Simulation summary

formula, system, functional, result
TS2 for the aqueous ClO⁻ oxidation of the Si-Ge bond in the SiH(GeH3)2-GeH3 cluster model of SiGe, "3 further explicit waters, etchant at 1 mol/L, multistep oxidation; at this point: Ge-O forms, Si-Ge breaks and O-Cl breaks", B3LYP-D4/C-PCM, Si(central)–Ge(leaving) bond length 2.474 angstrom; imaginary-mode frequency νi (magnitude) 300 cm-1
"first transition state (TS1) in the aqueous reaction of F⁻ with SiH2(GeH3)-GeH3 (SiGe model cluster, Si-Ge scission)", "4 further explicit waters, etchant at 1 mol/L, associative path; at this point: Si-F forms", B3LYP-D4/C-PCM, Si(central)–Ge(leaving) bond length 2.455 angstrom; imaginary-mode frequency νi (magnitude) 112 cm-1; incipient Si–F bond length 2.199 angstrom; entering group–reaction centre–leaving group angle 176 degrees
"third transition state in the aqueous cleavage of the Si-Ge bond of SiH-Ge at a corner of a ten-atom cage cut from silicon and capped with H, as on a (111) face, with Si elsewhere (a cluster model of SiGe) by HF2⁻", "3 further explicit waters, etchant at 1 mol/L, associative path; at this point: H transfer", B3LYP-D4/C-PCM, Si(central)–Ge(leaving) bond length 3.797 angstrom; imaginary-mode frequency νi (magnitude) 905 cm-1
second intermediate in the aqueous cleavage of the Si-Ge bond of SiH3-GeH3 (a cluster model of SiGe) by F⁻ with NH4⁺, "3 further explicit waters, etchant at 1 mol/L, its parts already together, associative path; at this point: with the bond broken and a new group on the center", B3LYP-D4/C-PCM, Si(central)–Ge(leaving) bond length 3.549 angstrom; interatomic distance between Si and F in the new bond 1.667 angstrom; angle between the newly formed bond and the leaving-group bond 162 degrees
"the first intermediate in the aqueous oxidation of the Si-Ge bond of Si(OH)2-Ge on an edge of a ten-atom cage cut from silicon and capped with H, as on a (100) face, with Si elsewhere (a cluster model of SiGe) by H2O2", "3 further explicit waters, etchant at 1 mol/L, multistep oxidation; at this point: adduct", B3LYP-D4/C-PCM, Si(central)–Ge(leaving) bond length 2.533 angstrom
transition state 2 for aqueous-phase rupture of the Si–Ge bond by F⁻ in a Si(GeH3)(OH)2-GeH3 cluster representing SiGe, "2 further explicit waters, etchant at 1 mol/L, associative path; at this point: Si-Ge breaks", B3LYP-D4/C-PCM, Si(central)–Ge(leaving) bond length 3.102 angstrom; imaginary-mode frequency νi (magnitude) 76 cm-1
second saddle point along the reaction coordinate for Si–Ge cleavage by NH2O⁻ in water (SiGe modeled as a SiH(OH)2-GeH3 cluster), "3 further explicit waters, etchant at 1 mol/L, associative path; at this point: Si-Ge breaks", B3LYP-D4/C-PCM, Si(central)–Ge(leaving) bond length 2.785 angstrom; imaginary-mode frequency νi (magnitude) 68 cm-1
the second intermediate in the aqueous cleavage of the Si-Ge bond of Si(GeH3)2(OH)-GeH3 (a cluster model of SiGe) by NH2O⁻, "3 further explicit waters, etchant at 1 mol/L, associative path; at this point: with the bond broken and a new group on the center", B3LYP-D4/C-PCM, Si(central)–Ge(leaving) bond length 4.135 angstrom